Calculated properties

formula, case, theory, remark, defect transition energy (+1/0) measured upward from the top of the β-Ga2O3 valence band [eV]
an O vacancy near the interface of amorphous SiO2 on β-Ga2O3(-201), "1.7 Å into the β-Ga2O3 from interface 2, at a site bonded to 3 Ga", r2SCAN, one site in one model; a metastable level in HSE06; includes a wider rearrangement of the stack; the same calculation in HSE06 missed its lab check, 1.97